* LiAuWCl6 in R3, rhombohedral: DFT-LDA (remark: doubtful: it includes the strain energy of another functional's geometry) formation energy -0.96 eV/atom
* In3CuSn in Cm, monoclinic: PET-OMat-S (machine-learned potential) formation energy 0.07 eV/atom
* L11 PtAg: GGA-PBE (remark: doubtful: it includes the strain energy of another functional's geometry) formation energy -0.02 eV/atom
* HfSiCSn in R3m, rhombohedral: rVV10 formation energy 0.26 eV/atom
* PtCdAl2 in P-3m1, trigonal: PET-OMAD-S (machine-learned potential) formation energy -0.41 eV/atom
* Ta2NbAl9 in Fmmm, orthorhombic: PET-OMat-S (machine-learned potential) formation energy -0.36 eV/atom
* RbBiS2 in R-3m, rhombohedral: MACE-MPA-0 (machine-learned potential) formation energy -0.79 eV/atom
* Al3P2As in Cm, monoclinic: MACE-MPA-0 (machine-learned potential) formation energy -0.58 eV/atom
* LaYAl2O6 in I-42m: SCAN (remark: doubtful: it includes the strain energy of another functional's geometry) formation energy -3.71 eV/atom
* CdSnSeTe in Pmm2: PBE+D3 (remark: doubtful: it includes the strain energy of another functional's geometry) formation energy -0.39 eV/atom
* Tb2PrCo2Ge3 in Cmcm, orthorhombic: GGA-PBE formation energy -0.66 eV/atom
* Rh5PtB6 in R32, rhombohedral: MACE-MPA-0 (machine-learned potential) formation energy -0.37 eV/atom
* Ba2RuTaO6 in P4/mmm: revPBE (remark: doubtful: it includes the strain energy of another functional's geometry) formation energy -2.26 eV/atom
* ScSn2VO6 in P4/mmm: GGA-PBE formation energy -1.94 eV/atom
* Mg4ReN4 in P-43m: GGA-PBE (remark: doubtful: it includes the strain energy of another functional's geometry) formation energy 0.14 eV/atom
* VNbSi4 in C2/m, monoclinic: AM05 (remark: doubtful: it includes the strain energy of another functional's geometry) formation energy -0.59 eV/atom
* ScInN2 in P-3m1, trigonal: r²SCAN formation energy -1.07 eV/atom
* BaPbRu2O6 in P4/mmm, tetragonal: GGA-PBE formation energy -1.34 eV/atom
* cubic BaTiO3: WC formation energy -3.19 eV/atom [experiment: BaTiO3 (P4mm): formation enthalpy -1659.8 kJ/mol, or -3.4405 eV/atom (298 K)]
* Ca2AlBiO6 in Fm-3m, cubic: r²SCAN formation energy -2.42 eV/atom
* MgGeO2 in P4mm: r²SCAN (remark: doubtful: it includes the strain energy of another functional's geometry) formation energy -1.75 eV/atom
* cubic Mo4GaS8: GGA-PBEsol formation energy -0.88 eV/atom
* InGa3SeS3 in P3m1, trigonal: PBEsol+D3(BJ) formation energy -0.62 eV/atom
* Sr2TaSnO6 in P4/mmm, tetragonal: SevenNet-0 (machine-learned potential) formation energy -2.57 eV/atom